First-principles data

Crystal & Symmetry & System & Method & Remark & Result \\
\hline
ZrSnTe & #129 & Ru at infinite dilution & r2SCAN & it replaces Sn & dissolution enthalpy under solute-saturated conditions 1.21 eV; solute-induced volume change -12.5 Å³ per solute atom \\
Mn5SiB2 & #140 & Au at infinite dilution & r2SCAN & it replaces Si & dissolution enthalpy under solute-saturated conditions 2.88 eV; solute-induced volume change 16.0 Å³ per solute atom; impurity magnetic moment 0.2 μ_B \\
B20 CoSi & P213 & dilute Se solute & r2SCAN & it replaces Si & dissolution enthalpy under solute-saturated conditions 2.70 eV; solute-induced volume change 4.7 Å³ per solute atom \\
L1₂-ordered Pt3Ag & - & Al at infinite dilution & r2SCAN & it replaces Ag & dissolution enthalpy under solute-saturated conditions 0.11 eV; solute-induced volume change -3.3 Å³ per solute atom \\
A15 Mo3Ge & - & Mg at infinite dilution & r2SCAN & it replaces Ge & dissolution enthalpy under solute-saturated conditions 0.86 eV; solute-induced volume change 2.5 Å³ per solute atom \\
L12 Fe3Ga & #221 & Ir at infinite dilution & r2SCAN & it replaces Fe & dissolution enthalpy under solute-saturated conditions 0.22 eV; solute-induced volume change 5.2 Å³ per solute atom; impurity magnetic moment 0.5 μ_B \\
Zr3CuO & #63 & Si at infinite dilution & r2SCAN & it replaces Cu & dissolution enthalpy under solute-saturated conditions 0.22 eV; solute-induced volume change 0.6 Å³ per solute atom \\
ε-Fe5Al8 & - & Mn at infinite dilution & r2SCAN & it replaces Fe & dissolution enthalpy under solute-saturated conditions -0.11 eV; solute-induced volume change 2.1 Å³ per solute atom; impurity magnetic moment 3.0 μ_B \\
NbS & #187 & Al at infinite dilution & r2SCAN & it replaces S & dissolution enthalpy under solute-saturated conditions 0.53 eV; solute-induced volume change 4.0 Å³ per solute atom \\
A15 V3Si & #223 & Au at infinite dilution & r2SCAN & it replaces Si & dissolution enthalpy under solute-saturated conditions -0.08 eV; solute-induced volume change 5.3 Å³ per solute atom \\
Y3NiIr2In3 & #189 & Mn at infinite dilution & r2SCAN & it replaces In & dissolution enthalpy under solute-saturated conditions 0.36 eV; solute-induced volume change -4.5 Å³ per solute atom; impurity magnetic moment 4.0 μ_B \\
YAg2Si2 & I4/mmm & dilute Mn solute & r2SCAN & it replaces Ag & dissolution enthalpy under solute-saturated conditions 0.21 eV; solute-induced volume change -3.0 Å³ per solute atom; impurity magnetic moment 3.5 μ_B \\
orthorhombic RuB2 & - & dilute Ru-site Ti (TiRu) & r2SCAN & - & dissolution enthalpy under solute-saturated conditions 1.42 eV; solute-induced volume change 0.2 Å³ per solute atom \\
Pt2Si & #139 & Ir at infinite dilution & r2SCAN & it replaces Pt & dissolution enthalpy under solute-saturated conditions -0.07 eV; solute-induced volume change -1.4 Å³ per solute atom \\
beta-brass (CuZn) & #221 & Al at infinite dilution & r2SCAN & it replaces Zn & dissolution enthalpy under solute-saturated conditions 0.14 eV; solute-induced volume change 0.8 Å³ per solute atom \\
ZrSi2 & Cmcm & dilute V solute & r2SCAN & it replaces Zr & dissolution enthalpy under solute-saturated conditions 1.40 eV; solute-induced volume change -8.7 Å³ per solute atom; impurity magnetic moment 0.8 μ_B \\
tetragonal Mo5Si3 & - & Cr at infinite dilution & r2SCAN & it replaces Mo & dissolution enthalpy under solute-saturated conditions 0.11 eV; solute-induced volume change -3.8 Å³ per solute atom; impurity magnetic moment 1.3 μ_B \\
EuOI & #129 & Nb at infinite dilution & r2SCAN+rVV10 & it replaces Eu & dissolution enthalpy under solute-saturated conditions -0.77 eV; solute-induced volume change 0.1 Å³ per solute atom \\
Mo2N & I41/amd & dilute Ru solute & r2SCAN & it replaces Mo & dissolution enthalpy under solute-saturated conditions 0.93 eV; solute-induced volume change -0.8 Å³ per solute atom \\
TiCoAs & #62 & Si at infinite dilution & r2SCAN & it replaces As & dissolution enthalpy under solute-saturated conditions 0.15 eV; solute-induced volume change -1.4 Å³ per solute atom \\
orthorhombic CoSe2 & #58 & Si at infinite dilution & r2SCAN & it replaces Se & dissolution enthalpy under solute-saturated conditions 1.02 eV; solute-induced volume change -9.4 Å³ per solute atom \\
Zr2InN & #194 & Si at infinite dilution & r2SCAN & it replaces In & dissolution enthalpy under solute-saturated conditions 1.41 eV; solute-induced volume change -7.4 Å³ per solute atom \\
ZrSi2-type HfSi2 & - & Cr at infinite dilution & r2SCAN & it replaces Hf & dissolution enthalpy under solute-saturated conditions 1.56 eV; solute-induced volume change -4.8 Å³ per solute atom; impurity magnetic moment 2.8 μ_B \\
orthorhombic MnAl6 & - & Sn at infinite dilution & r2SCAN & it replaces Al & dissolution enthalpy under solute-saturated conditions 0.89 eV; solute-induced volume change 7.2 Å³ per solute atom \\
ScB12 & Fm-3m & dilute Ca solute on Sc's site & r2SCAN & - & dissolution enthalpy under solute-saturated conditions 1.37 eV; solute-induced volume change 4.0 Å³ per solute atom; maximum binding energy between the solute and a neighbouring vacancy -0.07 eV \\
V3Au2 & #139 & Cu at infinite dilution & r2SCAN & it replaces Au & dissolution enthalpy under solute-saturated conditions 0.22 eV; solute-induced volume change -5.5 Å³ per solute atom \\
NiGe2 & #64 & P at infinite dilution & r2SCAN & it replaces Ge & dissolution enthalpy under solute-saturated conditions 0.64 eV; solute-induced volume change -1.7 Å³ per solute atom \\
ThSi2-type YSi2 & I41/amd & dilute B solute on Si's site & r2SCAN & - & dissolution enthalpy under solute-saturated conditions 0.43 eV; solute-induced volume change -12.6 Å³ per solute atom; maximum binding energy between the solute and a neighbouring vacancy -0.65 eV \\
Cr2N & #162 & dilute N-site O (ON) & r2SCAN & - & dissolution enthalpy under solute-saturated conditions 1.27 eV; solute-induced volume change 3.4 Å³ per solute atom \\
MoB & #141 & dilute Mo-site Ba (BaMo) & r2SCAN & - & dissolution enthalpy under solute-saturated conditions 8.76 eV; solute-induced volume change 14.7 Å³ per solute atom \\
Sr2RhO4 & I4/mmm & dilute Cu solute & r2SCAN & it replaces Rh & dissolution enthalpy under solute-saturated conditions 0.53 eV; solute-induced volume change -1.5 Å³ per solute atom; impurity magnetic moment 0.7 μ_B \\
La9Ru4In5 & I4/mmm & dilute Ga solute & r2SCAN & it replaces In & dissolution enthalpy under solute-saturated conditions 0.20 eV; solute-induced volume change -6.0 Å³ per solute atom \\